Relaxed structures from a DFT study of Co(CH2CHCH2)(CO)3 adsorbed on Si-terminated CoSi2(111) precovered with 2.7 N(CH3)2 per nm²

They can include metastable forms and reference structures, such as a clean host or a free molecule. Learned potentials proposed many of the starting structures, and made any amorphous part.

A slab (C14Co49H29N4O3Si96), relaxed in rev-vdW-DF2 with the first 72 atoms held:
195
Lattice="13.1029 0 0 -6.5515 11.3475 0 0 0 32.5" pbc="T T F"
Si 4.368 0 6
Si 10.919 0 6
Si 1.092 1.891 6
Si 7.643 1.891 6
Si -2.184 3.783 6
Si 4.368 3.783 6
Si 1.092 5.674 6
Si 7.643 5.674 6
Si -2.184 7.565 6
Si 4.368 7.565 6
Si -5.46 9.456 6
Si 1.092 9.456 6
Co 2.184 0 6.772
Co 8.735 0 6.772
Co -1.092 1.891 6.772
Co 5.46 1.891 6.772
Co 2.184 3.783 6.772
Co 8.735 3.783 6.772
Co -1.092 5.674 6.772
Co 5.459 5.674 6.772
Co -4.368 7.565 6.772
Co 2.184 7.565 6.772
Co -1.092 9.456 6.772
Co 5.459 9.456 6.772
Si 0 0 7.544
Si 6.551 0 7.544
Si 3.276 1.891 7.544
Si 9.827 1.891 7.544
Si 0 3.783 7.544
Si 6.551 3.783 7.544
Si -3.276 5.674 7.544
Si 3.276 5.674 7.544
Si 0 7.565 7.544
Si 6.551 7.565 7.544
Si -3.276 9.456 7.544
Si 3.276 9.456 7.544
Si 2.184 0 9.088
Si 8.735 0 9.088
Si -1.092 1.891 9.088
Si 5.46 1.891 9.088
Si 2.184 3.783 9.088
Si 8.735 3.783 9.088
Si -1.092 5.674 9.088
Si 5.459 5.674 9.088
Si -4.368 7.565 9.088
Si 2.184 7.565 9.088
Si -1.092 9.456 9.088
Si 5.459 9.456 9.088
Co 0 0 9.861
Co 6.551 0 9.861
Co 3.276 1.891 9.861
Co 9.827 1.891 9.861
Co 0 3.783 9.861
Co 6.551 3.783 9.861
Co -3.276 5.674 9.861
Co 3.276 5.674 9.861
Co 0 7.565 9.861
Co 6.551 7.565 9.861
Co -3.276 9.456 9.861
Co 3.276 9.456 9.861
Si 4.368 0 10.633
Si 10.919 0 10.633
Si 1.092 1.891 10.633
Si 7.643 1.891 10.633
Si -2.184 3.783 10.633
Si 4.368 3.783 10.633
Si 1.092 5.674 10.633
Si 7.643 5.674 10.633
Si -2.184 7.565 10.633
Si 4.368 7.565 10.633
Si -5.46 9.456 10.633
Si 1.092 9.456 10.633
Si -0.001 0.003 12.18
Si 3.298 1.893 12.192
Si 9.836 1.873 12.178
Si 0.007 3.759 12.177
Si 6.551 3.793 12.171
Si 3.301 5.695 12.179
Si 9.819 5.686 12.185
Si -0.007 7.564 12.17
Si 6.561 7.59 12.183
Si 3.273 9.442 12.187
Si -3.293 9.467 12.183
Si -0.028 11.339 12.183
Co 1.111 1.872 12.947
Co 7.638 1.889 12.897
Co 10.919 3.777 12.91
Co 1.097 5.666 12.889
Co -2.179 7.587 12.948
Co 1.064 9.454 12.948
Co 4.387 3.812 12.957
Co 7.619 5.685 12.952
Co 4.404 7.571 12.986
Co -5.472 9.489 12.983
Co -2.199 11.329 12.996
Co 4.377 11.324 12.954
Si 5.465 1.897 13.686
Si 12.011 1.888 13.695
Si 2.195 3.784 13.676
Si 8.733 3.781 13.666
Si -1.089 5.667 13.666
Si -4.368 7.575 13.68
Si 2.181 7.559 13.654
Si 2.179 11.338 13.665
Si 2.188 0.009 13.8
Si 5.466 5.684 13.803
Si -1.109 9.455 13.792
Si 5.46 9.46 13.801
Si 1.095 1.885 15.246
Si 7.66 1.86 15.173
Si 10.913 3.776 15.206
Si 1.094 5.642 15.164
Si -2.128 7.536 15.243
Si 1.02 9.428 15.247
Si 4.397 3.816 15.258
Si 7.632 5.65 15.256
Si 4.384 7.557 15.291
Si -5.471 9.488 15.281
Si -2.188 11.293 15.316
Si 4.352 11.334 15.258
Co 2.18 7.56 15.929
Co 5.455 1.895 15.977
Co 11.992 1.904 15.999
Co 2.173 3.78 15.972
Co 8.712 3.766 15.964
Co -1.069 5.654 15.966
Co -4.341 7.568 15.958
Co 2.179 11.314 15.953
Co 2.171 0.015 16.224
Co -1.105 9.429 16.223
Co 5.469 9.465 16.23
Co 5.462 5.684 16.255
Si -0.032 0.097 16.642
Si 6.593 0.079 16.618
Si 9.793 1.903 16.636
Si 3.282 1.966 16.602
Si -3.259 5.645 16.577
Si 3.178 5.681 16.608
Si 6.645 7.578 16.606
Si 6.609 3.661 16.738
Si -0.002 3.795 16.677
Si 0.086 7.447 16.721
Si -3.293 9.391 16.724
Si 3.17 9.432 16.667
N 6.024 4.71 18.108
N -0.531 8.461 18.103
N 4.291 9.424 18.093
N -3.862 10.401 18.123
H 4.332 7.315 18.349
H 4.531 0.086 18.38
H 10.803 0.181 18.37
H 4.18 3.688 18.382
H 7.889 5.702 18.376
H -2.288 7.29 18.377
H 7.417 9.351 18.41
H 1.258 9.579 18.369
H 0.62 2.196 18.887
C 4.389 8.232 18.947
C 4.939 4.218 18.97
C 7.04 5.343 18.967
C -1.563 7.864 18.967
C 0.427 9.175 18.962
C -4.939 9.907 18.991
C 4.338 10.607 18.959
C -2.914 11.158 18.953
H 3.153 0.728 19.325
H 4.459 5.067 19.486
H 6.591 6.195 19.505
H 5.351 8.248 19.49
H -2.09 8.65 19.527
H -0.077 10.02 19.462
H 5.29 10.624 19.513
H -5.431 10.758 19.492
H 5.346 3.525 19.732
H 7.417 4.614 19.707
H -1.093 7.183 19.698
H 3.568 8.222 19.686
H 0.831 8.494 19.73
H 3.508 10.578 19.69
O 1.656 6.046 19.782
H -4.523 9.235 19.767
H -2.607 10.558 19.83
O -2.641 4.709 19.938
C 0.583 2.152 19.98
H 11.572 1.691 20.08
C -1.575 4.394 20.248
C 0.982 5.185 20.157
H 2.576 2.953 20.288
C -0.628 1.884 20.662
C 1.668 2.596 20.778
Co 0.01 3.878 20.831
H -0.614 1.472 21.673
H 1.803 2.206 21.789
C -0.054 4.116 22.61
O -0.093 4.329 23.743

A slab (C14Co49H29N4O3Si96), relaxed in rev-vdW-DF2 with the first 72 atoms held:
195
Lattice="13.1029 0 0 -6.5515 11.3475 0 0 0 32.5" pbc="T T F"
Si 4.368 0 6
Si 10.919 0 6
Si 1.092 1.891 6
Si 7.643 1.891 6
Si -2.184 3.783 6
Si 4.368 3.783 6
Si 1.092 5.674 6
Si 7.643 5.674 6
Si -2.184 7.565 6
Si 4.368 7.565 6
Si -5.46 9.456 6
Si 1.092 9.456 6
Co 2.184 0 6.772
Co 8.735 0 6.772
Co -1.092 1.891 6.772
Co 5.46 1.891 6.772
Co 2.184 3.783 6.772
Co 8.735 3.783 6.772
Co -1.092 5.674 6.772
Co 5.459 5.674 6.772
Co -4.368 7.565 6.772
Co 2.184 7.565 6.772
Co -1.092 9.456 6.772
Co 5.459 9.456 6.772
Si 0 0 7.544
Si 6.551 0 7.544
Si 3.276 1.891 7.544
Si 9.827 1.891 7.544
Si 0 3.783 7.544
Si 6.551 3.783 7.544
Si -3.276 5.674 7.544
Si 3.276 5.674 7.544
Si 0 7.565 7.544
Si 6.551 7.565 7.544
Si -3.276 9.456 7.544
Si 3.276 9.456 7.544
Si 2.184 0 9.088
Si 8.735 0 9.088
Si -1.092 1.891 9.088
Si 5.46 1.891 9.088
Si 2.184 3.783 9.088
Si 8.735 3.783 9.088
Si -1.092 5.674 9.088
Si 5.459 5.674 9.088
Si -4.368 7.565 9.088
Si 2.184 7.565 9.088
Si -1.092 9.456 9.088
Si 5.459 9.456 9.088
Co 0 0 9.861
Co 6.551 0 9.861
Co 3.276 1.891 9.861
Co 9.827 1.891 9.861
Co 0 3.783 9.861
Co 6.551 3.783 9.861
Co -3.276 5.674 9.861
Co 3.276 5.674 9.861
Co 0 7.565 9.861
Co 6.551 7.565 9.861
Co -3.276 9.456 9.861
Co 3.276 9.456 9.861
Si 4.368 0 10.633
Si 10.919 0 10.633
Si 1.092 1.891 10.633
Si 7.643 1.891 10.633
Si -2.184 3.783 10.633
Si 4.368 3.783 10.633
Si 1.092 5.674 10.633
Si 7.643 5.674 10.633
Si -2.184 7.565 10.633
Si 4.368 7.565 10.633
Si -5.46 9.456 10.633
Si 1.092 9.456 10.633
Si 6.528 0 12.177
Si 13.085 0.001 12.187
Si 3.288 1.921 12.18
Si 9.832 1.863 12.186
Si 0.018 3.77 12.179
Si 6.562 3.768 12.179
Si 3.299 5.701 12.182
Si 9.807 5.666 12.177
Si 0.005 7.585 12.175
Si 6.562 7.585 12.185
Si 3.293 9.445 12.184
Si -3.303 9.461 12.176
Co 4.329 0.005 12.942
Co 1.113 1.876 12.949
Co -2.179 3.773 12.904
Co 1.101 5.684 12.907
Co 7.618 5.672 12.948
Co -2.195 7.564 12.898
Co 1.104 9.482 12.939
Co 7.653 1.861 12.951
Co 4.388 3.821 12.952
Co 4.406 7.573 12.992
Co -5.474 9.485 12.987
Co 4.357 11.322 12.994
Si -1.09 1.889 13.685
Si 5.455 1.894 13.674
Si 2.193 3.798 13.688
Si 8.737 3.773 13.672
Si -1.089 5.669 13.661
Si 2.189 7.577 13.674
Si 8.732 7.564 13.681
Si -1.106 9.46 13.657
Si 2.173 0.007 13.792
Si 5.47 5.682 13.802
Si 5.468 9.461 13.815
Si 2.187 11.332 13.791
Si 7.647 1.821 15.248
Si -2.182 3.784 15.195
Si 1.08 5.695 15.199
Si -2.156 7.525 15.176
Si 1.041 9.478 15.236
Si -2.245 11.329 15.24
Si 1.125 1.889 15.251
Si 4.381 3.819 15.253
Si 7.641 5.642 15.251
Si 4.388 7.556 15.295
Si -5.43 9.474 15.289
Si 4.319 11.324 15.311
Co -1.122 9.45 15.939
Co -1.082 1.9 15.977
Co 5.439 1.886 15.951
Co 2.17 3.805 15.987
Co 8.715 3.757 15.96
Co -1.086 5.652 15.968
Co -4.335 7.55 15.973
Co 2.179 7.6 15.958
Co 5.457 5.687 16.245
Co 5.501 9.463 16.219
Co 2.178 11.325 16.217
Co -4.354 11.342 16.253
Si -0.003 0.094 16.613
Si 3.283 1.969 16.625
Si 9.877 1.966 16.631
Si -3.247 5.648 16.615
Si 3.174 5.703 16.634
Si -0.019 7.55 16.613
Si 6.652 7.569 16.598
Si 6.442 0 16.664
Si 6.586 3.682 16.684
Si -0.005 3.798 16.671
Si 3.242 9.409 16.716
Si -3.193 9.325 16.755
N 6.042 4.689 18.099
N 4.387 9.404 18.126
N -3.791 10.379 18.112
N 1.009 11.315 18.099
H 4.581 0.099 18.373
H 10.886 0.163 18.401
H 7.635 2.075 18.379
H 4.205 3.666 18.37
H 7.906 5.685 18.365
H 4.402 7.296 18.386
H 0.974 9.198 18.353
H 7.475 9.352 18.39
H 0.443 2.149 18.881
C 7.655 1.149 18.968
C 4.96 4.198 18.96
C 7.064 5.309 18.957
C 4.489 8.214 18.981
C -4.864 9.873 18.981
C 1 10.116 18.953
C 4.532 10.594 18.972
C -2.807 11.058 18.968
H 5.553 10.64 19.383
H 3.262 0.557 19.485
H 8.602 1.125 19.535
H 4.477 5.045 19.478
H 6.619 6.148 19.518
H 5.464 8.214 19.501
H -5.329 10.719 19.515
H 0.113 10.121 19.613
H 1.897 10.102 19.591
H 6.814 1.163 19.687
H 5.364 3.506 19.724
H 7.453 4.569 19.679
H 3.685 8.219 19.741
H -4.45 9.167 19.725
H -2.414 10.353 19.724
H 2.506 3.266 19.759
O 1.25 6.343 19.785
H 3.831 10.546 19.826
O 10.356 4.401 19.924
C 0.637 2.203 19.957
C 0.738 5.37 20.137
C -1.65 4.214 20.228
C 1.788 2.845 20.464
H 11.774 1.493 20.55
Co -0.002 3.913 20.8
C -0.362 1.855 20.903
H 2.174 2.591 21.454
H -0.077 1.523 21.904
C 0.049 4.189 22.571
O 0.035 4.404 23.705

A slab (C14Co49H29N4O3Si96), relaxed in rev-vdW-DF2 with the first 72 atoms held:
195
Lattice="13.1029 0 0 -6.5515 11.3475 0 0 0 32.5" pbc="T T F"
Si 4.368 0 6
Si 10.919 0 6
Si 1.092 1.891 6
Si 7.643 1.891 6
Si -2.184 3.783 6
Si 4.368 3.783 6
Si 1.092 5.674 6
Si 7.643 5.674 6
Si -2.184 7.565 6
Si 4.368 7.565 6
Si -5.46 9.456 6
Si 1.092 9.456 6
Co 2.184 0 6.772
Co 8.735 0 6.772
Co -1.092 1.891 6.772
Co 5.46 1.891 6.772
Co 2.184 3.783 6.772
Co 8.735 3.783 6.772
Co -1.092 5.674 6.772
Co 5.459 5.674 6.772
Co -4.368 7.565 6.772
Co 2.184 7.565 6.772
Co -1.092 9.456 6.772
Co 5.459 9.456 6.772
Si 0 0 7.544
Si 6.551 0 7.544
Si 3.276 1.891 7.544
Si 9.827 1.891 7.544
Si 0 3.783 7.544
Si 6.551 3.783 7.544
Si -3.276 5.674 7.544
Si 3.276 5.674 7.544
Si 0 7.565 7.544
Si 6.551 7.565 7.544
Si -3.276 9.456 7.544
Si 3.276 9.456 7.544
Si 2.184 0 9.088
Si 8.735 0 9.088
Si -1.092 1.891 9.088
Si 5.46 1.891 9.088
Si 2.184 3.783 9.088
Si 8.735 3.783 9.088
Si -1.092 5.674 9.088
Si 5.459 5.674 9.088
Si -4.368 7.565 9.088
Si 2.184 7.565 9.088
Si -1.092 9.456 9.088
Si 5.459 9.456 9.088
Co 0 0 9.861
Co 6.551 0 9.861
Co 3.276 1.891 9.861
Co 9.827 1.891 9.861
Co 0 3.783 9.861
Co 6.551 3.783 9.861
Co -3.276 5.674 9.861
Co 3.276 5.674 9.861
Co 0 7.565 9.861
Co 6.551 7.565 9.861
Co -3.276 9.456 9.861
Co 3.276 9.456 9.861
Si 4.368 0 10.633
Si 10.919 0 10.633
Si 1.092 1.891 10.633
Si 7.643 1.891 10.633
Si -2.184 3.783 10.633
Si 4.368 3.783 10.633
Si 1.092 5.674 10.633
Si 7.643 5.674 10.633
Si -2.184 7.565 10.633
Si 4.368 7.565 10.633
Si -5.46 9.456 10.633
Si 1.092 9.456 10.633
Si 0.015 0.023 12.178
Si 6.557 0.017 12.181
Si 3.29 1.885 12.18
Si 9.836 1.882 12.178
Si -0.014 3.794 12.176
Si 6.532 3.784 12.179
Si -3.267 5.697 12.179
Si 3.283 5.688 12.182
Si 0.008 7.554 12.18
Si 6.562 7.554 12.181
Si -3.289 9.469 12.178
Si 3.257 9.452 12.179
Co 1.112 1.926 12.938
Co 7.654 1.917 12.948
Co 7.656 5.651 12.94
Co -2.171 7.598 12.941
Co 1.064 9.456 12.943
Co 4.382 11.323 12.931
Co 4.344 3.787 12.952
Co 10.892 3.793 12.951
Co 1.106 5.657 12.956
Co 4.381 7.586 12.95
Co 7.619 9.466 12.951
Co -2.168 11.334 12.957
Si 2.186 0.011 13.682
Si 8.735 0.003 13.671
Si -1.086 1.896 13.655
Si 5.463 1.896 13.698
Si -1.093 5.685 13.679
Si 5.461 5.679 13.694
Si -4.366 7.57 13.675
Si 2.186 7.568 13.69
Si 2.189 3.789 13.786
Si 8.728 3.782 13.779
Si -1.091 9.46 13.784
Si 5.456 9.452 13.775
Si 1.1 1.931 15.239
Si 10.85 3.78 15.244
Si 7.675 5.617 15.237
Si -2.191 7.605 15.244
Si 1.058 9.462 15.242
Si 7.578 9.451 15.247
Si 4.404 11.286 15.222
Si 7.68 1.922 15.251
Si 4.34 3.795 15.256
Si 1.102 5.646 15.255
Si 4.41 7.593 15.255
Si -2.172 11.322 15.257
Co 12.001 1.904 15.932
Co 2.182 0.003 15.966
Co 8.758 0.015 15.959
Co 5.478 1.895 15.988
Co -1.101 5.677 15.96
Co 5.484 5.696 15.995
Co 2.2 7.567 15.977
Co 8.714 7.581 15.963
Co 8.73 3.779 16.245
Co -1.088 9.458 16.245
Co 5.454 9.456 16.235
Co 2.191 3.788 16.252
Si 6.618 0.042 16.613
Si 0.006 0.083 16.592
Si 3.331 1.854 16.625
Si 3.335 5.724 16.626
Si -3.273 5.753 16.612
Si 0.054 7.528 16.61
Si 3.193 9.49 16.644
Si 9.913 1.788 16.717
Si -0.111 3.781 16.667
Si 6.475 3.815 16.67
Si -3.386 9.459 16.696
Si 6.629 7.471 16.781
N 9.311 2.82 18.085
N 1.024 3.781 18.084
N 6.001 8.57 18.104
N -2.217 9.456 18.092
H 4.336 0.219 18.364
H 1.064 1.672 18.367
H 7.516 1.719 18.365
H -1.984 3.91 18.351
H 1.001 5.893 18.352
H -2.215 7.346 18.372
H 4.196 7.487 18.415
H -5.283 9.645 18.361
C 1.135 2.597 18.95
C 10.289 3.507 18.945
C 1.072 4.973 18.943
C -2.112 10.646 18.949
C 8.258 2.272 18.953
C 4.908 8.108 18.974
C -2.114 8.269 18.954
C 6.967 9.289 18.951
H 4.923 5.118 19.212
H 4.369 8.978 19.385
H 6.473 10.165 19.407
H 2.106 2.615 19.473
H 7.754 3.093 19.484
H 9.799 4.345 19.467
H 2.021 4.982 19.5
H -1.132 8.266 19.458
H -1.128 10.651 19.451
H 8.7 1.584 19.699
H 0.324 2.602 19.703
H 5.376 2.708 19.7
H 10.694 2.802 19.695
H 0.234 4.954 19.666
H -2.91 8.287 19.722
H -2.904 10.627 19.722
H 5.317 7.519 19.814
H 7.337 8.626 19.752
C 4.622 4.7 20.176
O 7.917 6.091 20.187
C 4.863 3.332 20.437
H 3.819 5.224 20.698
C 7.193 5.397 20.764
Co 6.084 4.372 21.661
C 4.602 2.882 21.755
H 4.897 1.873 22.049
H 3.772 3.307 22.322
C 7.305 3.275 22.306
O 8.106 2.559 22.729
C 5.453 5.4 22.996
O 5.11 6.064 23.874

A slab (C14Co49H29N4O3Si96), relaxed in rev-vdW-DF2 with the first 72 atoms held:
195
Lattice="13.1029 0 0 -6.5515 11.3475 0 0 0 32.5" pbc="T T F"
Si 4.368 0 6
Si 10.919 0 6
Si 1.092 1.891 6
Si 7.643 1.891 6
Si -2.184 3.783 6
Si 4.368 3.783 6
Si 1.092 5.674 6
Si 7.643 5.674 6
Si -2.184 7.565 6
Si 4.368 7.565 6
Si -5.46 9.456 6
Si 1.092 9.456 6
Co 2.184 0 6.772
Co 8.735 0 6.772
Co -1.092 1.891 6.772
Co 5.46 1.891 6.772
Co 2.184 3.783 6.772
Co 8.735 3.783 6.772
Co -1.092 5.674 6.772
Co 5.459 5.674 6.772
Co -4.368 7.565 6.772
Co 2.184 7.565 6.772
Co -1.092 9.456 6.772
Co 5.459 9.456 6.772
Si 0 0 7.544
Si 6.551 0 7.544
Si 3.276 1.891 7.544
Si 9.827 1.891 7.544
Si 0 3.783 7.544
Si 6.551 3.783 7.544
Si -3.276 5.674 7.544
Si 3.276 5.674 7.544
Si 0 7.565 7.544
Si 6.551 7.565 7.544
Si -3.276 9.456 7.544
Si 3.276 9.456 7.544
Si 2.184 0 9.088
Si 8.735 0 9.088
Si -1.092 1.891 9.088
Si 5.46 1.891 9.088
Si 2.184 3.783 9.088
Si 8.735 3.783 9.088
Si -1.092 5.674 9.088
Si 5.459 5.674 9.088
Si -4.368 7.565 9.088
Si 2.184 7.565 9.088
Si -1.092 9.456 9.088
Si 5.459 9.456 9.088
Co 0 0 9.861
Co 6.551 0 9.861
Co 3.276 1.891 9.861
Co 9.827 1.891 9.861
Co 0 3.783 9.861
Co 6.551 3.783 9.861
Co -3.276 5.674 9.861
Co 3.276 5.674 9.861
Co 0 7.565 9.861
Co 6.551 7.565 9.861
Co -3.276 9.456 9.861
Co 3.276 9.456 9.861
Si 4.368 0 10.633
Si 10.919 0 10.633
Si 1.092 1.891 10.633
Si 7.643 1.891 10.633
Si -2.184 3.783 10.633
Si 4.368 3.783 10.633
Si 1.092 5.674 10.633
Si 7.643 5.674 10.633
Si -2.184 7.565 10.633
Si 4.368 7.565 10.633
Si -5.46 9.456 10.633
Si 1.092 9.456 10.633
Si 6.547 0.011 12.173
Si 3.302 1.882 12.184
Si 9.818 1.873 12.185
Si 0 3.773 12.17
Si 6.567 3.812 12.183
Si -3.26 5.697 12.183
Si 3.297 5.676 12.182
Si -0.025 7.563 12.178
Si 6.557 7.577 12.173
Si -3.279 9.469 12.195
Si 3.257 9.459 12.176
Si 6.553 11.322 12.186
Co 1.1 1.882 12.906
Co 7.618 1.905 12.945
Co 4.391 3.775 12.948
Co 10.918 3.776 12.909
Co 1.091 5.667 12.898
Co 4.382 7.59 12.939
Co 1.054 9.458 12.934
Co 4.396 0.003 12.991
Co 7.669 5.715 12.951
Co -2.194 7.591 12.991
Co 7.635 9.436 12.996
Co 4.375 11.323 12.954
Si 2.175 7.561 13.644
Si 2.186 0 13.679
Si 8.723 -0.001 13.67
Si 12.011 1.88 13.682
Si 2.193 3.775 13.673
Si 8.743 3.792 13.678
Si -1.089 5.668 13.684
Si 5.473 5.691 13.687
Si 5.462 1.905 13.789
Si -4.351 7.579 13.811
Si -1.102 9.459 13.799
Si 5.457 9.453 13.794
Si 1.08 1.903 15.19
Si 7.622 1.892 15.246
Si -2.162 3.76 15.202
Si 1.112 5.633 15.179
Si 7.666 5.713 15.245
Si 4.326 7.588 15.231
Si 1.052 9.409 15.216
Si 4.448 0.014 15.3
Si 4.378 3.784 15.252
Si -2.148 7.547 15.299
Si 7.596 9.421 15.309
Si 4.353 11.31 15.262
Co 2.164 7.55 15.92
Co 2.156 11.335 15.949
Co 2.205 -0.001 15.958
Co 12.009 1.87 15.99
Co 2.178 3.774 15.981
Co 8.73 3.782 15.968
Co -1.056 5.646 15.985
Co 5.459 5.715 15.98
Co 5.454 1.937 16.23
Co -4.309 7.555 16.238
Co 5.455 9.435 16.223
Co -1.056 9.455 16.23
Si 0.06 0.06 16.62
Si 3.192 1.917 16.619
Si 9.825 1.898 16.594
Si 6.565 3.883 16.607
Si -3.193 5.579 16.628
Si 3.257 5.669 16.619
Si -3.27 9.524 16.561
Si 6.62 0.005 16.731
Si 0.004 3.76 16.681
Si 0.082 7.433 16.739
Si 6.532 7.521 16.735
Si 3.163 9.449 16.654
N 6.025 1.034 18.114
N 7.707 7.529 18.13
N -0.483 8.483 18.112
N 4.274 9.414 18.089
H 10.875 0.177 18.368
H 7.871 2.061 18.386
H 7.71 5.42 18.419
H 4.231 7.3 18.352
H -2.323 7.462 18.385
H 1.355 9.523 18.366
H -5.462 9.64 18.386
H -2.345 11.315 18.401
H 0.989 1.877 18.837
C 4.274 8.219 18.948
C 4.903 0.606 18.959
C 7.003 1.728 18.966
C 7.824 6.346 18.996
C -1.567 7.994 18.977
C 7.837 8.73 18.967
C 0.524 9.132 18.968
C 4.368 10.598 18.953
H 4.357 1.49 19.327
H 6.53 2.609 19.433
H -4.25 8.787 19.39
H 8.813 6.332 19.486
H -2.041 8.848 19.49
H 0.066 9.969 19.516
H 5.322 10.569 19.504
H 2.866 3.348 19.62
O 1.322 6.068 19.625
H 3.4 8.233 19.623
H 5.185 8.204 19.568
H -1.166 7.305 19.742
H 0.922 8.412 19.701
H 3.538 10.602 19.687
H 5.273 0.048 19.84
H 7.353 1.051 19.768
H 7.044 6.373 19.78
H 7.125 8.688 19.811
C 1.21 1.982 19.904
O 10.628 3.664 19.885
C 0.882 5.079 20.03
C -1.361 3.624 20.184
C 2.252 2.823 20.357
H 12.525 0.96 20.595
Co 0.321 3.578 20.744
C 0.326 1.489 20.897
H 2.708 2.659 21.336
H 0.706 1.239 21.889
C 0.344 3.893 22.509
O 0.31 4.13 23.638
